Calculated properties

formula, theory, result
In0.375Ga0.625As0.125P0.875/Al0.875Ga0.125As on GaAs(001), HSE06 + spin-orbit coupling, conduction band offset ΔE_c (positive if lower in In0.375Ga0.625As0.125P0.875) 0.033 eV; valence band offset ΔE_v (positive if lower in Al0.875Ga0.125As) 0.104 eV; calculated E_g(In0.375Ga0.625As0.125P0.875) 1.828 eV; calculated E_g(Al0.875Ga0.125As) 1.965 eV
titanium nitride (001)/Al-terminated titanium aluminum carbide 312 (0001) stack, r²SCAN+rVV10, interfacial work of separation 1.52 J/m²; work of adhesion (lesser of the work of separation and twice the metal surface energy) 1.52 J/m²; equilibrium contact angle 98 °; interfacial distance 2.17 angstrom